DFT results

Bi1 O5 Sr1 V1 in P-1
functional: DFT (PBEsol)
ρ_calc: 5.67 g/cm³
formation energy ΔE_cp relative to the most competing phases: -21 meV/atom

KCuTe2 in P42/ncm
functional: r²SCAN+rVV10
ρ_calc: 4.68 g/cm³
formation energy ΔE_cp relative to the most competing phases: 92 meV/atom
energy of cohesion: 3.00 eV/atom

Eu1 F5 Rb2 in Pnma
functional: r2SCAN meta-GGA
ρ_calc: 4.75 g/cm³
formation energy ΔE_cp relative to the most competing phases: -27 meV/atom
energy of cohesion: 4.51 eV/atom

C2 Ti1 V1 in C2/m, no spin
functional: r2SCAN meta-GGA
ρ_calc: 5.38 g/cm³
energy of cohesion: 6.90 eV/atom
DOS(E_F): 0.378 per eV per atom